DFT results

As3 Cd2 Sb1 Sn2 (C2, no. 5) was studied in r2SCAN+SOC, where its theoretical HOMO-LUMO energy gap ΔEHL equals 0.028 eV.

A sheet of Ge2SSe (Pmc21) (3 layers) was studied in DFT (LDA) (remark: doubtful), where its conduction band minimum below the vacuum level equals 4.08 eV.

Within hybrid DFT (HSE06), the (100) face of As4 Ga1 In4 Sb1 (I-4m2, no. 119) (8.6 Å slab) is found to have a theoretical Eg of 1.18 eV.

The (001) surface of LiBeN (P21/c) (11.8 Å film) was studied in DFT (r2SCAN), where its conduction band minimum below the vacuum level equals 3.06 eV.

Within DFT (PBEsol), Ba2 In1 Sn1 (Cm, no. 8) is found to have an atomic volume of 44.4 A^3/atom.

Within rev-vdW-DF2, Cd1 Sn2 Te3 (I4/mmm, no. 139) is found to have a mean density of states in a window of roughly ±0.4 eV centred on EF of 0.231 states/eV per atom.

As4 Nb1 Se4 Ta3 (C2, no. 5) was studied in PET-OMat-S (machine-learned potential), where its bulk modulus B0 equals 109 GPa.

Within hybrid DFT (HSE06), the neutral point defect Cr_{i} in Au1 Cr4 In1 S8 (F-43m, no. 216) (28-atom host supercell, chemical potentials taken from the elemental phases) (remark: doubtful: it includes the strain energy of another functional's geometry) is found to have an E_f of 1.99 eV.

Ga1 Mg8 (I4/mmm, no. 139) was studied in DFT (PBEsol), where its atomic volume equals 21.5 A^3/atom.

The point defect Mg_{Na} in double perovskite NaLa2RuO6 (on 1 of 4 sublattice sites) was studied in DFT (r2SCAN) (remark: not the ground state), where its substitution energy E_sub equals -2.00 eV.

Within DFT (PBEsol), the (11-20) face of In1 Se2 Y1 (R3m, no. 160) (8.1 Å slab) is found to have an ionization potential (IP) of 4.48 eV.

A neutral O interstitial in Lu5Tl3 (P63/mcm) (32-atom cell) was studied in DFT (r2SCAN), where its maximum atomic displacement in the host lattice equals 0.158 Å.

Within r2SCAN+rVV10, the point defect Pt_{Pd} in Ag1 Pd2 Zn1 (Fm-3m, no. 225) (on 1 of 16 sublattice sites) is found to have a mean density of states in a window of roughly ±0.4 eV centred on EF of 0.217 states/eV per atom.

The neutral point defect V_{Zr} in Ga3 Ru1 Zr2 (P63/mmc, no. 194) (36-atom host supercell, chemical potentials taken from the elemental phases) was studied in DFT (PBEsol), where its E_f equals 2.35 eV.

Within MACE-MPA-0 (machine-learned potential), the (100) face of Pt3 W1 (Pmmn, no. 59) (9.1 Å slab) is found to have a surface energy of 1.92 J/m2.

SrMoF6 (C2) was studied in DFT (PBEsol), where its theoretical Eg equals 0.00 eV.